Computed values

We ran LAK on r²SCAN geometries on an O atom (bonded to 1 In, 1 Ga and 2 Zn; 3.85 Å from the defect) at interstitial H (charge -1; as H on metal; nearest metals Zn at 1.7 Å, Zn at 1.9 Å, In at 2.2 Å, Ga at 2.7 Å and Ga at 3.1 Å) in amorphous InGaZnO4 (cooled at 3 K/ps) (remark: such values missed their lab check; a learned potential made the glass; usually not the lowest form at this charge; includes a lasting rearrangement of the glass) and found that its ¹⁷O NMR quadrupolar coupling parameter C_Q is 2.44 MHz.